Calculated properties

Task: estimate the HSE06+D3(BJ) result for NbSn2Se2S4 (space group C2/m, No. 12) (ε_biax = -1.5% in the (001) plane).
Answer: near-Fermi-level density of states (DOS, window half-width ≈ 0.2 eV) 0.148 states/eV per atom, strain energy 3.572 meV atom⁻¹ and average of the two in-plane principal stresses (tension taken as positive) -1.855 GPa

Task: estimate the EAM (force field) result for Co2PtPd (space group Pmmm, No. 47).
Answer: Voigt–Reuss–Hill shear modulus 66.19 GPa, Hill Young's modulus E_H 180.6 GPa, VRH Poisson's ratio 0.365, longitudinal sound speed in the polycrystalline material 4.809 km s⁻¹, polycrystalline shear wave velocity 2.220 km s⁻¹ and Debye temperature from elastic constants 317.0 K

Task: estimate the HSE06 result for Mg3Cd2HgSe6 (space group P3m1, No. 156) (under 2 GPa).
Answer: calculated E_g 1.72 eV

Task: estimate the r2SCAN+D3(BJ) result for C4H16B5NO11 (space group P1, No. 1) (ε_biax = -1.5% in the (001) plane).
Answer: calculated minimum vertical band gap 6.181 eV

Q: What does HSE06@PBE give for an ultrathin sheet of GeBiSbTe4?
A: The calculated minimum vertical band gap is 1.314 eV.

Task: estimate the PBEsol result for In5GaSb6 (space group C222, No. 21) ((010)-plane biaxial strain: +3%, cell clamped out of plane).
Answer: strain energy 16.73 meV atom⁻¹ and average of the two in-plane principal stresses (tension taken as positive) 2.523 GPa

Q: What does LDA give for WCo2Ni (space group P4/mmm, No. 123) (remark: doubtful: it includes the strain energy of another functional's geometry)?
A: The heat of formation is -0.11 eV/atom.

Q: What does HSE06 give for CuAlSiTe4 (space group I-4) (-3% biaxial strain in the (001) plane)?
A: The calculated E_g is 1.64 eV.